Q: What does PBE give for KGdOSe (space group R3m, no. 160)?
A: The magnetic moment is 1.75 μB per atom.

Task: estimate the PBEsol+U result for cobalt titanium trioxide (CoTiO3) (space group R-3, no. 148).
Answer: magnetic moment 0.60 μB per atom

Q: What does PBEsol+U give for NaMnF4 (001) (space group P21/c, no. 14) (5.6-Å-thick slab)?
A: The magnetic moment is 0.67 μB per atom.

Task: estimate the PBEsol result for PdIrCo6 (space group Pmm2, no. 25).
Answer: magnetic moment 1.30 μB per atom

Q: What does PBEsol give for a (111) film of GdPt3 (film thickness ~9 Å)?
A: The magnetic moment is 1.78 μB per atom.

Task: estimate the PBE result for LiCoF4 (010) (space group P21/c, no. 14) (7.2-Å-thick slab) (remark: not the ground state).
Answer: magnetic moment 0.56 μB per atom

Task: estimate the r2SCAN result for a sheet of chromium diselenide (CrSe2).
Answer: magnetic moment 0.74 μB per atom

Q: What does PBEsol give for a (010) film of titanium monosilicide (TiSi) (thickness ≈ 7 Å, Cu substituted for the outermost Si)?
A: The magnetic moment is 0.00 μB per atom.